Calculated properties

formula  symmetry  case  theory  remark  result
Y3Ag4InO8  R-3m  -  PBEsol  -  G_VRH 29.65 GPa; aggregate Young's modulus Y (VRH) 82.05 GPa; Voigt-Reuss-Hill Poisson ratio ν_VRH 0.384
Au4LaSb  F-43m  -  PBEsol  -  G_VRH 14.59 GPa; aggregate Young's modulus Y (VRH) 42.02 GPa; single-crystal elastic constant C11 135.2 GPa; single-crystal elastic constant C12 108.2 GPa; single-crystal elastic constant C44 15.36 GPa; Drude plasma energy ħω_p averaged over directions 1.905 eV
AuLiNb  Cmme  -  SevenNet-0 (machine-learned potential)  doubtful: it relaxed to a cell whose proportions differ from the given one's by over 8%; without LO-TO splitting  highest optical phonon frequency at Γ 421 cm-1
Ru2Ti  Cmmm  -  SG4  -  near-Fermi-level density of states (DOS, window half-width ≈ 0.2 eV) 1.168 states/eV per atom
In3BP3Sb  Amm2  -  r2SCAN+D3(BJ)  -  theoretical Eg^dir 0.613 eV
ordered Sn0.6Si0.3Ge0.1  R3m  under 6 GPa pressure  PBE0  -  average volume per atom 26.5 Å³ per atom
PVZr  I4/mmm  -  SevenNet-l3i5 (machine-learned potential)  -  bulk modulus 181 GPa
BiBr6Li2Na  R-3  -  B1WC  -  average volume per atom 29.0 Å³ per atom
Ag2CuNi9  C2/m  -  EAM (force field)  -  average volume per atom 12.2 Å³ per atom
AsCd2I  I-42d  -  PBEsol+D3  -  G_VRH 8.80 GPa; aggregate Young's modulus Y (VRH) 24.78 GPa; single-crystal elastic constant C11 49.51 GPa; single-crystal elastic constant C12 42.77 GPa; single-crystal elastic constant C13 40.50 GPa
As2Rh2Sr  I4/mmm  -  r2SCAN  -  E_form -0.90 eV per atom
Ga2In2S3Se  R3m  -  rVV10  -  conduction-band effective mass 0.10 m₀
MoNi2  P6/mmm  -  r2SCAN  -  average volume per atom 12.0 Å³ per atom
BeCu2SiS4  I-42m  -  r2SCAN  -  a 5.006 Å; unit-cell parameter c 10.60 Å; density 3.658 g/cm3; ⟨dNN⟩ 2.181 Å; mean interatomic distance between copper and its 4 nearest neighbouring atoms 2.270 Å
ordered Ge0.5Si1.5C3  Cm  under 10 GPa pressure  GFN1-xTB (tight binding)  doubtful: it relaxed to a cell whose proportions differ from the given one's by over 8%  average volume per atom 10.0 Å³ per atom
Mg2O3Zn  I4/mmm  uniaxial strain ε = -1.2% along [110]  PBEsol  -  average volume per atom 9.4 Å³ per atom